At the r2SCAN level, the Rh$_{Ga}$ defect in wurtzite GaAs (1 of 24 replaced) (remark: doubtful) shows a calculated largest spacing between adjacent energy levels near the Fermi level of 0.396 eV. As measured, undoped GaAs (phase not stated) has a band gap of 1.42 eV (crystalline material). According to HSEsol, the (0 1 0) V$_2$NiO$_6$ surface (Amm2, No. 38) (slab thickness = 5.3 Å) has an ionization potential of 8.9 eV. At the r2SCAN level, a neutral H interstitial in SrPdF6 (R-3) (32-atom cell) (remark: doubtful) shows a calculated largest spacing between adjacent energy levels near the Fermi level of 1.305 eV and a calculated energy gap between occupied and unoccupied states of 1.305 eV. According to PBEsol, Ti2MoGa2 (P4/mbm) (remark: doubtful: the cell is unstable against strain in DFT) has a stiffness matrix element C11 of 164.2 GPa, a stiffness matrix element C12 of 247.8 GPa, a stiffness matrix element C13 of 98.61 GPa, a stiffness matrix element C33 of 227.7 GPa and a stiffness matrix element C44 of 114.8 GPa.